Calculated properties

Formula & Symmetry & Case & Functional & Remark & Result \\
\hline
InGaZnO$_4$ & P2/m, #10 & O–O defect pair (O$_{\mathrm{i}}$–O$_{\mathrm{i}}$), ordered cation sublattice, most stable configuration taken separately for each charge state & DFT-HSE06 & not checked against measurements & change in formation energy at a hydrostatic volume change of -1.5% (charge -2, Fermi level at the valence band top) 252 meV; change in formation energy at a hydrostatic volume change of +1.5% (charge -2, Fermi level at the valence band top) -254 meV; change in formation energy at -2% biaxial strain in the (001) plane (charge -2, Fermi level at the valence band top) 606 meV; change in formation energy at +2% biaxial strain in the (001) plane (charge -2, Fermi level at the valence band top) -638 meV; change in formation energy at -1% strain under uniaxial stress along [100] (charge -2, Fermi level at the valence band top) 101 meV; change in formation energy at +1% strain under uniaxial stress along [100] (charge -2, Fermi level at the valence band top) -101 meV \\
the gas-phase dissociative electron attachment e⁻ + GaMe2(NSi2H6) → GaMe(NSi2H6)⁻ + CH3 & - & - & r2SCAN-D4//ωB97X-D3(BJ) & not checked against measurements & thermochemical threshold energy at 0 K 1.26 eV \\